Simulation summary

An O atom (bonded to 3 In; 2.82 Å from the defect) at two interstitial H from a split H2 (charge 0; as one H on metal and a hydroxyl; the metals nearest to either H are Zn at 1.7 Å, In at 2.1 Å, In at 2.6 Å, In at 2.8 Å and In at 2.9 Å) in a-InZnO (In:Zn = 2:1) was studied in LAK on r2SCAN geometries (remark: such values missed their lab check; a learned potential made the glass), where its ¹⁷O C_Q equals 4.71 MHz.
Within r2SCAN, an O atom (bonded to 3 Ga; 3.86 Å from the defect) at an O vacancy (charge +2; the missing O was bonded to 1 In and 2 Ga; nearest metals Ga at 2.4 Å, In at 2.5 Å, Ga at 2.5 Å, In at 3.1 Å and Ga at 3.6 Å) in a-InGaO (In:Ga = 1:2) (remark: such values missed their lab check; a learned potential made the glass; includes a lasting rearrangement of the glass) is found to have a ¹⁷O C_Q of 5.76 MHz and an electric field gradient asymmetry parameter of 0.28.
An O atom (of a hydroxyl; neighbours In at 2.18 Å (which has 5 O), In at 2.22 Å (6 O), In at 2.55 Å (6 O); H at 0.971 Å; 0.97 Å from the defect) at interstitial H (charge +1; as a hydroxyl; nearest metals In at 2.6 Å, In at 2.7 Å, In at 2.7 Å, Zn at 2.9 Å and Ga at 2.9 Å) in amorphous InGaZnO_x (In/Ga/Zn molar ratio 5/1/6) was studied in r2SCAN (remark: such values missed their lab check; a learned potential made the glass; includes a lasting rearrangement of the glass), where its ¹⁷O C_Q equals -5.90 MHz and its electric field gradient asymmetry parameter equals 0.70.
Within HSE06 on r2SCAN geometries, an O atom (bonded to 2 Ga and 2 Zn; 3.06 Å from the defect) at an O vacancy (charge +2; the missing O was bonded to 2 Ga and 1 Zn; nearest metals Zn at 1.5 Å, Ga at 2.1 Å, Ga at 2.9 Å, Zn at 3.1 Å and Ga at 3.3 Å) in amorphous Ga-Zn oxide (Ga:Zn = 1:1) (remark: such values missed their lab check; a learned potential made the glass; includes a lasting rearrangement of the glass) is found to have a ¹⁷O C_Q of 2.22 MHz.
Within LAK on r2SCAN geometries, an O atom (bonded to 1 Ga and 3 Zn; 3.95 Å from the defect) at an O vacancy with one H 4.0 Å away (charge -1; as H on metal; the missing O was bonded to 2 Ga and 2 Zn; the metals nearest to the vacant site are Ga at 1.3 Å, Zn at 1.8 Å, Zn at 2.0 Å, Zn at 3.1 Å and Ga at 3.6 Å) in amorphous InGaZnO_x (In/Ga/Zn molar ratio 1/3/6) (remark: such values missed their lab check; a learned potential made the glass; metals trap two of the electrons, and in HSE06 such forms are almost never as stable as charge +1; includes a lasting rearrangement of the glass) is found to have a ¹⁷O C_Q of -2.47 MHz.
An O atom (bonded to 2 In and 1 Zn; 3.93 Å from the defect) at an O vacancy with one H 2.2 Å away (charge -1; as H on metal; the missing O was bonded to 2 In and 1 Ga; the metals nearest to the vacant site are In at 1.4 Å, In at 1.9 Å, Ga at 2.9 Å, Zn at 3.0 Å and Ga at 3.1 Å) in amorphous InGaZnO4 of low density (5.53 g/cm³) was studied in LAK on r2SCAN geometries (remark: such values missed their lab check; a learned potential made the glass; it may ionize in a larger cell; metals trap two of the electrons, and in HSE06 such forms are almost never as stable as charge +1), where its ¹⁷O C_Q equals 3.65 MHz.
Within r2SCAN with semicore states, an O atom (bonded to 2 Ga and 1 Zn at 1.82 to 1.89 Å) in amorphous Ga-Zn oxide (Ga:Zn = 2:1) (defect-free, quenched sample 5) (remark: such values missed their lab check; a learned potential made the glass) is found to have a ¹⁷O C_Q of 5.29 MHz.
Within r2SCAN with semicore states, an O atom (bonded to 1 In and 3 Zn at 1.94 to 2.10 Å) in a-InZnO (In:Zn = 1:2) (pristine, quenched model 6) (remark: such values missed their lab check; a learned potential made the glass) is found to have a ¹⁷O C_Q of -1.61 MHz.